Simulation summary

Formula & Symmetry & System & Functional & Remark & Result \\
\hline
SrZnB2O5 & C2 & - & PBE0 & - & high-frequency dielectric constant 2.73; lowest Γ-point optical vibrational wavenumber 103 cm⁻¹; maximum zone-center phonon frequency with LO-TO splitting 1517 cm⁻¹ \\
Na2ZnSnO4 & P2/m & - & r2SCAN & - & E_form -1.82 eV/atom \\
Pd4AuB & C2/c & - & isotropic Eliashberg theory in r²SCAN & - & Tc obtained from the isotropic Eliashberg equations with the r²SCAN functional 0.0 K \\
MgCd3Se4 & P-43m & - & r²SCAN+rVV10 & - & BTE-calculated LTC along the a axis at 300 K using r2SCAN 4.73 W/(m K); component of the lattice thermal conductivity tensor along b at 300 K (DFT-r2SCAN, BTE) 4.73 W/(m K); κL,c(300 K) from DFT (r2SCAN) + phonon BTE 4.73 W/(m K); phonon mean free path at 50% cumulative lattice thermal conductivity at 300 K (BTE, r2SCAN) 100.0 nm; directionally averaged lattice thermal conductivity κl at 300 K for a monoisotopic composition (Peierls–Boltzmann equation, r2SCAN) 4.80 W/(m K); four-phonon scattering fraction for heat-carrying modes at 300 K from the Boltzmann transport equation with r2SCAN 25.3 % \\
SrGaGe & P63/mmc & - & rev-vdW-DF2 & - & ρ_calc 5.11 g/cm³; energy relative to the most stable decomposition products -17 meV atom⁻¹; DOS at the Fermi level 0.33 per eV per atom \\
KAg2SbS4 & I-42m & (001)-oriented surface & r²SCAN+rVV10 & may be polar & specific surface energy 0.72 J m-2 \\
Mn2Fe3Al4 & P1 & - & r2SCAN & - & net magnetization 0.00 Bohr magnetons per atom \\
NiRuSe4 & P21/c & - & PBEsol & - & net magnetization 0.00 Bohr magnetons per atom \\
CuNiMnO4 & P4322 & - & r²SCAN+U & - & wavenumber of the most intense infrared absorption band 516 cm⁻¹; IIR of the most intense line 1226 km/mol per formula unit; total IR intensity per unit volume 77.57 km/mol per Å³; IR intensity ratio I_max/ΣI 22 %; highest zone-centre vibrational wavenumber excluding the longitudinal-optical (LO) shift 681 cm⁻¹ \\
hexagonal dicobalt germanide & - & - & r2SCAN & - & E_form 0.07 eV/atom \\
double perovskite barium indium niobate & - & carriers: electrons & HSE06 & - & minimum vertical separation between the two lowest conduction bands near the CBM (HSE06, up to 5 eV) 0.00 eV \\
zircon-type yttrium orthovanadate & - & (100)-oriented surface & r²SCAN+rVV10 & - & ionization potential (IP) 7.58 eV \\